Simulation summary

At the PBEsol0 level, Rb2K2Mg4Bi3Sb (space group I4mm) (remark: doubtful: it includes the strain energy of another functional's geometry) shows a ΔE_mix vs. P4mm RbKMg2Bi2 and P4mm RbKMg2Sb2 of 1.141 meV/atom.
According to r2SCAN+rVV10, RbKMg2BiSb (space group Imm2) (remark: doubtful: it includes the strain energy of another functional's geometry) has a ΔE_mix vs. P4mm RbKMg2Bi2 and P4mm RbKMg2Sb2 of 1.536 meV/atom.